First-principles data

Within the RPA on a second structure type (on r2SCAN's orbitals), LiI in Fm3̄m (type: zinc blende) is found to have a RPA relative energy of the zinc-blende phase of -12 meV atom⁻¹ and an absolute RPA energy difference from the zinc-blende structure of 12 meV atom⁻¹. rock-salt LiBr in Fm-3m (type: zinc blende) was studied in the RPA on a second structure type (on r2SCAN's orbitals), where its RPA relative energy of the zinc-blende phase equals 4 meV atom⁻¹ and its absolute RPA energy difference from the zinc-blende structure equals 4 meV atom⁻¹.